Simulation summary

Y$_2$HfO$_5$ (space group Cmcm, No. 63) by r²SCAN -> net spin moment 0.00 μ_B/atom
NaZnSnSb (space group P2$_1$2$_1$2$_1$, No. 19) by r2SCANh -> net spin moment 0.00 μ_B/atom
PbSnTe$_2$ (space group R$\bar{3}$m, No. 166) by r2SCAN+rVV10 -> net spin moment 0.00 μ_B/atom
Rb$_3$TaO$_3$(O$_2$) (space group P2$_1$/c, No. 14) by r2SCAN0 -> net spin moment 0.00 μ_B/atom
Sr8Mg2NiPt (space group Imm2) by r²SCAN (remark: the magnetic order is undecided) -> net spin moment 0.07 μ_B/atom
Ir$_3$Zn$_2$Al (space group P$\bar{3}$m1, No. 164) by GGA-PBEsol -> net spin moment 0.00 μ_B/atom
α-gadolinium metaborate by r²SCAN (remark: the magnetic order is undecided) -> net spin moment 0.70 μ_B/atom
Y4Pd3Al (space group Pmm2) by r²SCAN -> net spin moment 0.00 μ_B/atom
MgCoCrS4 (space group Imma) by r²SCAN -> net spin moment 0.00 μ_B/atom
Ca$_2$ZnSb$_2$O$_8$ (space group C2/m, No. 12) by r2SCAN+rVV10 -> net spin moment 0.00 μ_B/atom
AlIrO$_4$ (space group I4$_1$md, No. 109) by r²SCAN (remark: the magnetic order is undecided) -> net spin moment 0.00 μ_B/atom
K$_6$Mg$_3$As$_4$S$_{12}$ (space group P$\bar{4}$3m, No. 215) by HSE06 -> net spin moment 0.00 μ_B/atom
InPb$_2$Bi (space group P4/mmm, No. 123) by r2SCAN+rVV10 -> net spin moment 0.00 μ_B/atom
BiVTeO6 (space group P-421m) by r²SCAN -> net spin moment 0.00 μ_B/atom
TaW$_2$C$_2$ (space group R$\bar{3}$m, No. 166) by r²SCAN -> net spin moment 0.00 μ_B/atom
Sc$_3$AsSe (space group P2$_1$/m, No. 11) by r²SCAN -> net spin moment 0.00 μ_B/atom
VTcTe (space group F$\bar{4}$3m, No. 216) by r2SCAN+rVV10 -> net spin moment 0.00 μ_B/atom
LaTeS (space group P4/nmm, No. 129) by r²SCAN -> net spin moment 0.00 μ_B/atom
GeSbTe$_3$ (space group R$\bar{3}$, No. 148) by r2SCAN+rVV10 -> net spin moment 0.00 μ_B/atom
ZnGeSe$_3$ (space group C222, No. 21) by r2SCAN+rVV10 -> net spin moment 0.00 μ_B/atom
CaMgSi$_2$As$_4$ (space group I$\bar{4}$, No. 82) by r²SCAN -> net spin moment 0.00 μ_B/atom
BiTa$_2$O$_6$ (space group P4/mmm, No. 123) by GGA-PBEsol -> net spin moment 0.00 μ_B/atom
IrPTe (space group Pbca) by HSEsol -> net spin moment 0.00 μ_B/atom
Ti$_2$V$_3$C$_5$ (space group R$\bar{3}$m, No. 166) by r²SCAN -> net spin moment 0.00 μ_B/atom